Compound, Space group, Case, Theory, Remark, Result
BeCdSn2As4, I-42m, "neutral Be vacancy, 32-atom cell", HSE, -, computed largest gap near E_F 0.266 eV; computed energy of the lowest unoccupied state relative to the highest occupied state 0.000 eV
NiCuAl₂, #225, "Cu-site Au, 1 in every 8 substituted", HSE, -, density of states within about 0.4 eV of the Fermi energy 0.180 states/eV per atom
Ni₂PO₅, #70, "P-site As, 1 in every 4 substituted", TM, doubtful: it includes the strain energy of another functional's geometry, energy of substitution 3.96 eV
Ag2ZnCl4, I-4, "Se substituting for Cl, 12.5% Se", DFT-LDA, "doubtful: the cells may differ in a second way, such as a distortion that only some of them made, so their differences needn't come from the stated change", largest on-site spin moment 0.646 μB
ScSeS, P21, "(100) surface, 3.7 Å film", GGA-PBEsol, doubtful: the cell's symmetry or starting geometry may have kept it from a lower structure, computed bandgap energy 0.00 eV
Mg3Ir2RhIn3, P-62m, "(10-10) surface, 19.9 Å film", r2SCAN+SOC, -, surface energy per unit area 1.37 J m⁻²
Ta₃TiC₄, #139, -, r²SCAN, -, lattice constant a 4.441 angstrom; unit cell dimension c 8.863 angstrom; density 12.14 g/cm³; mean nearest-neighbour distance 2.207 angstrom; separation of the closest pair of atoms 2.192 angstrom
Mg2ZnNiF8, P-1, -, TPSS, -, largest on-site spin moment 1.718 μB
body-centered cubic Na, -, "substitutional Ti dopant, 1 in every 32 substituted", GGA-PBEsol, doubtful, net spin magnetic moment per cell 3.912 μB
Au2AgZn, R-3m, "(10-10) surface, 8.4 Å film", HISS, -, computed bandgap energy 0.00 eV
FeCoSi, #62, "(010)-oriented surface, d_slab = 5.6 Å", DFT-LDA, -, density of states within about 0.2 eV of the Fermi energy 0.968 states/eV per atom; spin polarization around the Fermi energy -36.35 %; largest on-site spin moment 2.347 μB
MnAt₂, #12, "neutral antisite Mn on the At sublattice, 36-atom simulation cell", B3PW91, -, net spin magnetic moment per cell 4 μB; largest on-site spin moment 4.513 μB
Mg₂SiO₄, #36, "Mg-site Bi (4-fold site), 1 in every 20 substituted", r2SCAN-L, -, net spin magnetic moment per cell 1 μB; largest on-site spin moment 0.167 μB
BaCuCrTe₃, #11, -, PBEsol+SOC, -, computed bandgap energy 0.00 eV
CaLaIr₄P₄, #123, -, GGA-PBEsol, -, average volume per atom 16.5 Å³ per atom
α-VIr, #65, "(100)-oriented surface, d_slab = 11.5 Å", HSE12s, doubtful: it includes the strain energy of another functional's geometry, surface energy per unit area 3.76 J m⁻²
Sr₈AuAs₅, #82, "neutral antisite Au on the As sublattice (site 1 of 2), 28-atom simulation cell", r²SCAN, doubtful, net spin magnetic moment per cell 2 μB
scheelite-type SrMoO₄, -, "Mo-site Y, Y doping level: 12.5%", GGA-PBEsol, -, net spin magnetic moment per cell 3 μB; largest on-site spin moment 0.544 μB
PbClI, #129, -, r2SCAN+rVV10, -, computed bandgap energy 3.04 eV
CsK₂Br₃, #71, -, r2SCAN+D4, -, average volume per atom 40.0 Å³ per atom
Nb2WMo4, Fmm2, "Ta substituting for Nb (next to 2 Mo, 4 Nb and 2 W), 25% Ta", HSE, -, density of states within about 0.4 eV of the Fermi energy 0.460 states/eV per atom
CaLa₄Zn₅, #123, "(101)-oriented surface, d_slab = 10.8 Å", r²SCAN, -, E_vac − E_F 3.08 eV
Mo₈Ga₄₀Ge, #148, -, MS1, -, computed energy of the lowest unoccupied state relative to the highest occupied state 0.000 eV
hexagonal GeSb4Te7, P-3m1, "Na substituting for Sb (site 2 of 2), 1 in 16", r²SCAN, doubtful: it includes the strain energy of another functional's geometry, energy of substitution -0.88 eV